DFT results

r²SCAN+D3(BJ)-ATM predicts that Sc$_3$Rh$_2$Ag (space group No. 123) has a formation energy from the elements of -0.83 eV/atom.